Computed values

C40 CrSi2 (space group P6222), Te substituting for Cr, 4.17% Te by PBEsol => calculated HOMO-LUMO energy gap ΔE_HL 0.194 eV
Cd₂Hg₂MgS₅ (100) surface (space group Imm2, No. 44), film thickness 8.2 Å by HSEsol => calculated E_gap 2.1 eV
K₂NiO₂ (110) surface (space group I4/mmm, No. 139), film thickness 5.5 Å by LDA+U => magnetization M 0.4 μB/atom
Br₂OSr₂ (space group Ibam, No. 72), substitutional N impurity at the O site (NO), site fraction 1/6 by HSE06 => calculated HOMO-LUMO energy gap ΔE_HL 2.284 eV, cell spin magnetic moment 1 Bohr magnetons, largest single-site spin moment (m_max) 0.798 Bohr magnetons
AuCsTe (001) surface (space group Pmma, No. 51), film thickness 14.5 Å by HSE03+SOC => conduction band minimum below the vacuum level 2.0 eV
HfMgO₃ (101̄1) surface (space group R3̄, No. 148), film thickness 8.7 Å by WC (remark: doubtful: it includes the strain energy of another functional's geometry) => surface formation energy 1.7 J/m²
In3AlGa2P6 (space group Cm) by PET-MAD-S 1.6 (machine-learned potential) => v_L (polycrystal) 5.401 km/s, polycrystalline shear wave velocity 3.033 km/s, Debye temperature derived from elastic moduli 353.9 K
Al₄N₅Sc (space group Cm, No. 8), neutral Sc on the Al site (ScAl) (site 3 of 4), supercell size: 50 atoms, reference: pure elements by PET-OMat-S+D3(BJ) (machine-learned potential) => formation energy E_f 0.0 eV